Simulation summary

transition-state theory on optB88-vdW//r2SCAN+rVV10 (no better than guessing on published processes) predicts that the initial uptake of bis(ethylcyclopentadienyl)ruthenium after the inhibitor butanal (100 Pa; a layer with a one-molecule gap in each cell wherever it stays) on bare Ru(0001) versus AlN(0001), with NH2 on three in four of the top Al atoms and NH3 on the rest (precursor at 10 Pa) (remark: r2SCAN+rVV10 missed its lab check on sticking probabilities; first steps on ideal surfaces, not a film's selectivity; this approach missed its lab check on selectivity; uptake on AlN is rough; uptake on Ru(0001) may be too high) has a log10 of the Ru(0001)/AlN uptake rate ratio at 150 °C of 32.4, a log10 of the Ru(0001)/AlN uptake rate ratio at 250 °C of 27.0 and a log10 of the Ru(0001)/AlN uptake rate ratio at 350 °C of 23.1.